Computed values

crystal  symmetry  functional  result
NaCu2VO4  I-42m, #121  r²SCAN+U  density ρ 4.46 g/cm³; energy above the convex hull of competing phases 39 meV per atom
La2Ni2Te  R-3m, #166  DFT-r2SCAN  density ρ 6.92 g/cm³; energy above the convex hull of competing phases 20 meV per atom; DOS at the Fermi level 0.81 per eV per atom
Li2YAg2Te4  P-3m1, #164  r²SCAN+D4  density ρ 5.83 g/cm³; energy above the convex hull of competing phases 45 meV per atom; DOS at the Fermi level 0.40 per eV per atom
GaAlSi2Se2  P-3m1  r²SCAN+D4  density ρ 3.69 g/cm³; energy above the convex hull of competing phases 17 meV per atom
FeSi-type RhSn  -  DFT-r2SCAN  density ρ 10.75 g/cm³; energy above the convex hull of competing phases 27 meV per atom; atomisation energy per atom 4.81 eV atom⁻¹; DOS at the Fermi level 0.22 per eV per atom
Ti3NbMo2C6  C2/m  DFT-r2SCAN  density ρ 6.69 g/cm³; energy above the convex hull of competing phases 79 meV per atom; atomisation energy per atom 7.07 eV atom⁻¹; DOS at the Fermi level 0.36 per eV per atom
La2Cu2O5  Pna2_1, #33  r²SCAN+U  density ρ 5.88 g/cm³; energy above the convex hull of competing phases 47 meV per atom
MnSb7  R-3m, #166  DFT-r2SCAN  density ρ 6.77 g/cm³; energy above the convex hull of competing phases 117 meV per atom; atomisation energy per atom 2.56 eV atom⁻¹; DOS at the Fermi level 0.34 per eV per atom
Ba2OSe  Pnma, #62  r²SCAN+rVV10  density ρ 5.36 g/cm³; energy above the convex hull of competing phases 34 meV per atom; atomisation energy per atom 5.08 eV atom⁻¹
CoGa(BO3)2  R-3  r²SCAN+U  density ρ 4.98 g/cm³; energy above the convex hull of competing phases 29 meV per atom
Se5S  P2/c  DFT-r2SCAN  density ρ 3.91 g/cm³; energy above the convex hull of competing phases 31 meV per atom; atomisation energy per atom 2.57 eV atom⁻¹
Ti2BeB3  P6/mmm, #191  DFT-r2SCAN  density ρ 4.18 g/cm³; energy above the convex hull of competing phases 41 meV per atom; atomisation energy per atom 6.15 eV atom⁻¹; DOS at the Fermi level 0.23 per eV per atom